Simulation summary

Calculations on LaY4Au5 (space group P4/mmm) with r²SCAN yield an absorption of a small sphere in water (400 to 700 nm) of 31 μm²/μm³ and an absorption of a small sphere in water (700 to 1350 nm) of 6.7 μm²/μm³. Calculations on Ag7Zn2Al3 (space group P2/m) with r²SCAN yield an absorption of a small sphere in water (400 to 700 nm) of 13 μm²/μm³ and an absorption of a small sphere in water (700 to 1350 nm) of 2.6 μm²/μm³. Calculations on MgVB3 (space group Cmcm) with r²SCAN yield an absorption of a small sphere in water (400 to 700 nm) of 13 μm²/μm³ and an absorption of a small sphere in water (700 to 1350 nm) of 3.6 μm²/μm³. Calculations on Ni2Ir (space group Cmcm) with r²SCAN yield an absorption of a small sphere in water (400 to 700 nm) of 9.6 μm²/μm³ and an absorption of a small sphere in water (700 to 1350 nm) of 2.5 μm²/μm³. Calculations on MgAg5 (space group R32) with r²SCAN yield an absorption of a small sphere in water (400 to 700 nm) of 23 μm²/μm³ and an absorption of a small sphere in water (700 to 1350 nm) of 1.3 μm²/μm³. With r2SCAN+rVV10, we obtain for Ba2CaPt4Bi3 (space group P-4m2) an absorption of a small sphere in water (400 to 700 nm) of 18 μm²/μm³ and an absorption of a small sphere in water (700 to 1350 nm) of 6.9 μm²/μm³. Calculations on Y2MgSe3 (space group I4/mmm) with r²SCAN yield an absorption of a small sphere in water (400 to 700 nm) of 22 μm²/μm³ and an absorption of a small sphere in water (700 to 1350 nm) of 12 μm²/μm³. Calculations on Ca2LaMg2In2 (space group R-3m) with r²SCAN yield an absorption of a small sphere in water (400 to 700 nm) of 20 μm²/μm³ and an absorption of a small sphere in water (700 to 1350 nm) of 6.0 μm²/μm³. With r²SCAN, we obtain for SrCuGa3 (space group I4mm) an absorption of a small sphere in water (400 to 700 nm) of 18 μm²/μm³ and an absorption of a small sphere in water (700 to 1350 nm) of 5.3 μm²/μm³. Calculations on Ni5Cu (space group Cmmm) with r²SCAN yield an absorption of a small sphere in water (400 to 700 nm) of 16 μm²/μm³ and an absorption of a small sphere in water (700 to 1350 nm) of 3.4 μm²/μm³. With r²SCAN, we obtain for YScZnAl (space group F-43m) an absorption of a small sphere in water (400 to 700 nm) of 14 μm²/μm³ and an absorption of a small sphere in water (700 to 1350 nm) of 3.2 μm²/μm³. Calculations on Mg4Sn3 (space group Immm) with r²SCAN yield an absorption of a small sphere in water (400 to 700 nm) of 7.5 μm²/μm³ and an absorption of a small sphere in water (700 to 1350 nm) of 3.1 μm²/μm³. Calculations on YCoGe2 (space group Immm) with r²SCAN yield an absorption of a small sphere in water (400 to 700 nm) of 12 μm²/μm³ and an absorption of a small sphere in water (700 to 1350 nm) of 6.3 μm²/μm³. With r²SCAN, we obtain for Y5Sc3S8 (space group R-3m) an absorption of a small sphere in water (400 to 700 nm) of 64 μm²/μm³ and an absorption of a small sphere in water (700 to 1350 nm) of 2.8 μm²/μm³. With r²SCAN, we obtain for CaYRh4Ge4 (space group P4/mmm) an absorption of a small sphere in water (400 to 700 nm) of 19 μm²/μm³ and an absorption of a small sphere in water (700 to 1350 nm) of 6.1 μm²/μm³. Calculations on Fe3Si (space group P63/mmc) with r²SCAN yield an absorption of a small sphere in water (400 to 700 nm) of 15 μm²/μm³ and an absorption of a small sphere in water (700 to 1350 nm) of 5.6 μm²/μm³.